formula  space group  theory  remark  E_f [eV per atom]
tetragonal AlZn2NaTe4  I-42m  HSE06 hybrid DFT  -  -0.7
tetragonal Mg2SeTe  P4/mmm  r2SCAN meta-GGA  -  -1.2
tetragonal Al2Ta  P4/mmm  HSE06 hybrid DFT  doubtful: it includes the strain energy of another functional's geometry  0.0
hexagonal SnCoO2  P6_3/mmc  HSE06 hybrid DFT  -  -1.0
hexagonal Sn2Al3AgCa3  P-62m  r2SCAN meta-GGA  -  -0.5
orthorhombic BeRbBr2Cl  Cmc2_1  PET-OMat-S (machine-learned potential)  doubtful: it relaxed to a cell whose proportions differ from the given one's by over 8%  -1.6
tetragonal Ca2GeSiN4  I-4  optB88-vdW  -  -1.3
trigonal YCdCsF6  P312  PET-MAD-S 1.6 (machine-learned potential)  -  -3.4